methylated amorphous SiO<sub>2</sub> with 2.8 Si-CH<sub>3</sub>/nm² and 1.4 OH/nm² (model of SiOCH), reaction OH* + BuPO3H2 → O2P(OH)Bu* + H2O (BuPO3H2 = butylphosphonic acid), 1.45 nm² cell, gas at 10 Pa; transition-state theory on rev-vdW-DF2//r²SCAN+rVV10 (remark: this method missed its lab check on sticking probabilities; one patch of a glass that a learned potential made; the slab may have a lower form); log10 of the site-normalised net rate (s⁻¹) at 150 °C, parallel reactions not considered 0.1; log10 of the site-normalised net rate (s⁻¹) at 250 °C, parallel reactions not considered -0.6; log10 of the site-normalised net rate (s⁻¹) at 350 °C, parallel reactions not considered -1.1; log10 of the site-normalised net rate (s⁻¹) at 450 °C, parallel reactions not considered -1.4
a-Si<sub>3</sub>N<sub>4</sub> with an areal density of 4.3 per nm² for NH<sub>2</sub> and 4.3 per nm² for NH, reaction N-H* + Ru(tmm)(CO)3 → N-Ru(CO)3(tmm·H)* (Ru(tmm)(CO)3 = tricarbonyl(trimethylenemethane)ruthenium) at a full inhibitor layer of methanesulfonic acid (bound by MeSO3H + NH2* → CH3SO3* + NH3; 3.4 per nm²), 1.16 nm² cell, gas at 10 Pa; transition-state theory on HSE06-D3(BJ)//r²SCAN+rVV10 (remark: not checked against measurements; a higher saddle may lie on the way; from a constrained structure, not a true saddle; its edge-sharing tetrahedra may be unusually reactive; one patch of a glass that a learned potential made; the product can fall back, so it assumes a further step that takes 1 s; the slab has a lower form; the true top may be higher; with estimated vibrations); log10 of the site-normalised net rate (s⁻¹) at 150 °C, parallel reactions not considered -29.3; log10 of the site-normalised net rate (s⁻¹) at 250 °C, parallel reactions not considered -23.8; log10 of the site-normalised net rate (s⁻¹) at 350 °C, parallel reactions not considered -21.0